First-principles data

Within PBEsol+D3(BJ), a sheet of CuI (+1.5% uniaxial strain in its plane, at right angles to a shortest lattice vector) is found to have an energy relative to the unstrained structure of 0.864 meV atom⁻¹ and an in-plane uniaxial stress (+ tensile, − compressive) of 0.570 N/m.
Within MACE-MPA-0+D3(BJ) (machine-learned potential), MgZnO2 (P3m1) (+2.4% biaxial strain in the (0001) plane) is found to have an energy relative to the unstrained structure of 8.085 meV atom⁻¹ and a mean in-plane stress (negative in compression) of 4.312 GPa.
Al₄As₂PSb (Pm) (ε_[001] = +2.4%, uniaxial) was studied in LDA, where its energy relative to the unstrained structure equals 4.340 meV atom⁻¹ and its uniaxial stress (tension positive) equals 2.485 GPa.
Within GFN1-xTB (tight binding), CuPt-ordered InAlP2 (R3m) (-4.5% biaxial strain in the (0001) plane, other dimensions held) is found to have an energy relative to the unstrained structure of 54.36 meV atom⁻¹ and a mean in-plane stress (negative in compression) of -9.057 GPa.
MgZn₃O₄ (magnesium zinc oxide) (P3m1) (ε_[0001] = -1%, uniaxial) was studied in PET-MAD-S 1.6 (machine-learned potential), where its energy relative to the unstrained structure equals 0.454 meV atom⁻¹ and its uniaxial stress (tension positive) equals -1.239 GPa.
Within SevenNet-l3i5 (machine-learned potential), AsBaCa₂P (P4mm) (-1.6% (100) biaxial strain) is found to have an energy relative to the unstrained structure of 3.072 meV atom⁻¹ and a mean in-plane stress (negative in compression) of -0.840 GPa.
Within SevenNet-0 (machine-learned potential), chalcopyrite CGSe (+0.8% (001) biaxial strain) is found to have an energy relative to the unstrained structure of 0.488 meV atom⁻¹ and a mean in-plane stress (negative in compression) of 0.431 GPa.
Within PBEsol, 2H-carborundum ([0001], [11̄00] shear strain component = +2.25%) is found to have an energy relative to the unstrained structure of 2.453 meV atom⁻¹ and a tangential stress of 3.375 GPa.
HfSnO₄ (hafnium tin oxide) (Cmmm) (uniaxial ε_[100] = +2.4%, ε⊥ = 0) was studied in optB88-vdW, where its energy relative to the unstrained structure equals 7.791 meV atom⁻¹ and its uniaxial stress (tension positive) equals 7.967 GPa.
Within PET-OMat-S+D3(BJ) (machine-learned potential), Cs₄CdPb₃Br₁₂ (cesium cadmium lead bromide) (Im3̄m) (+2.4% (001) biaxial strain) is found to have an energy relative to the unstrained structure of 7.023 meV atom⁻¹ and a mean in-plane stress (negative in compression) of 1.117 GPa.
CoIrNi₂Si₈ (cobalt iridium nickel silicide) (R3̄m) (uniaxial ε_[0001] = +2%, ε⊥ = 0) was studied in r2SCAN (remark: doubtful: it includes the strain energy of another functional's geometry), where its energy relative to the unstrained structure equals 5.281 meV atom⁻¹.
Pb₄Se₃Te (C2/m) (+0.75% (100) biaxial strain) was studied in PBEsol, where its energy relative to the unstrained structure equals 0.676 meV atom⁻¹ and its mean in-plane stress (negative in compression) equals 0.502 GPa.
W₆MoN₇ (tungsten molybdenum nitride) (P6̄m2) (+3% (112̄0) biaxial strain) was studied in CHGNet 0.3.0 (machine-learned potential), where its energy relative to the unstrained structure equals 20.32 meV atom⁻¹ and its mean in-plane stress (negative in compression) equals 9.141 GPa.
Within rigid-ion Morse (force field), O₈SiSn₃ (C2/m) (+1% (001) biaxial strain) is found to have an energy relative to the unstrained structure of 2.409 meV atom⁻¹ and a mean in-plane stress (negative in compression) of 3.475 GPa.
CdHgSSe (R3m) (-3% (0001) biaxial strain) was studied in Stillinger-Weber (force field), where its energy relative to the unstrained structure equals 17.86 meV atom⁻¹ and its mean in-plane stress (negative in compression) equals -3.720 GPa.
Co2NiSi6 (I4/mmm) (+2% biaxial strain in the (001) plane) was studied in PET-OMat-S (machine-learned potential), where its energy relative to the unstrained structure equals 5.535 meV atom⁻¹ and its mean in-plane stress (negative in compression) equals 3.448 GPa.
LaY (P-6m2) (+3.6% biaxial strain in the (0001) plane) was studied in PET-OMAD-S (machine-learned potential), where its energy relative to the unstrained structure equals 12.70 meV atom⁻¹ and its mean in-plane stress (negative in compression) equals 1.750 GPa.
A sheet of VSn2PtS8 (+1.6% biaxial strain in its plane) was studied in PET-OMat-S (machine-learned potential), where its energy relative to the unstrained structure equals 4.870 meV atom⁻¹ and its avg. in-plane σ2D (tension > 0) equals 1.263 N/m.
Ga3AlAs4 (R3m) (+3% uniaxial strain along [1-100]) was studied in PET-OMat-S (machine-learned potential), where its energy relative to the unstrained structure equals 6.653 meV atom⁻¹ and its uniaxial stress (tension positive) equals 2.962 GPa.
Within PET-MAD-S 1.6 (machine-learned potential), GeMg₄Si (R3̄m) (-0.8% (0001) biaxial strain) is found to have an energy relative to the unstrained structure of 1.179 meV atom⁻¹ and a mean in-plane stress (negative in compression) of -1.125 GPa.
Within PBEsol, an atomically thin sheet of hafnium(IV) selenide (uniaxial ΔL/L0 = +0.8% along the in-plane direction orthogonal to a shortest lattice vector) is found to have an energy relative to the unstrained structure of 0.500 meV atom⁻¹ and an in-plane uniaxial stress (+ tensile, − compressive) of 0.556 N/m.
intermetallic NiCu₂Zn (P4/mmm) (-1% (001) biaxial strain) was studied in PET-MAD-S 1.6 (machine-learned potential), where its energy relative to the unstrained structure equals 1.626 meV atom⁻¹ and its mean in-plane stress (negative in compression) equals -2.336 GPa.
Within non-SCC DFTB (tight binding), w-BN (P63mc) (+1.5% uniaxial strain along [0001]) is found to have an energy relative to the unstrained structure of 2.899 meV atom⁻¹ and a uniaxial stress (tension positive) of 9.400 GPa.
BiOBr (Pnma) (+0.75% biaxial strain in the (001) plane) was studied in PET-OMat-S (machine-learned potential), where its energy relative to the unstrained structure equals 0.543 meV atom⁻¹ and its mean in-plane stress (negative in compression) equals 0.484 GPa.
Within LDA, ditantalum pentoxide (Cmmm) (biaxially strained by -1.5% in the (010) plane, cell otherwise fixed) (remark: doubtful) is found to have an energy relative to the unstrained structure of 12.94 meV atom⁻¹.
Within SCAN, indium monophosphide (-4.5% (001) biaxial strain) is found to have an energy relative to the unstrained structure of 36.03 meV atom⁻¹ and a mean in-plane stress (negative in compression) of -4.780 GPa.
intermetallic MoAg (Cmmm) ([010], [100] shear strain component = +1.5%) was studied in PET-MAD-S 1.6 (machine-learned potential), where its energy relative to the unstrained structure equals 1.040 meV atom⁻¹ and its tangential stress equals 1.336 GPa.
Within PBE, Mg₂CdZnS₄ (magnesium cadmium zinc sulfide) (I4̄2m) (biaxially strained by +2.4% in the (001) plane, cell otherwise fixed) is found to have an energy relative to the unstrained structure of 9.360 meV atom⁻¹ and a mean in-plane stress (negative in compression) of 2.754 GPa.
Within PET-MAD-S 1.6 (machine-learned potential), In3GaAsSb3 (Pmm2) (+1.8% shear strain between [100] and [010]) is found to have an energy relative to the unstrained structure of 0.488 meV atom⁻¹ and a tangential stress of 0.279 GPa.
intermetallic K₄AgAuBi₂ (C2/m) (+0.5% (100) biaxial strain) was studied in SevenNet-0 (machine-learned potential), where its energy relative to the unstrained structure equals 0.124 meV atom⁻¹ and its mean in-plane stress (negative in compression) equals 0.107 GPa.
hafnium titanate (I4̄m2) (biaxially strained by +2% in the (001) plane, cell otherwise fixed) was studied in LDA+U, where its energy relative to the unstrained structure equals 15.10 meV atom⁻¹ and its mean in-plane stress (negative in compression) equals 9.238 GPa.
Within SevenNet-l3i5 (machine-learned potential), GeNi₂Pd₂Si₃ (Pm) (biaxially strained by +3% in the (001) plane, cell otherwise fixed) is found to have an energy relative to the unstrained structure of 24.42 meV atom⁻¹ and a mean in-plane stress (negative in compression) of 8.656 GPa.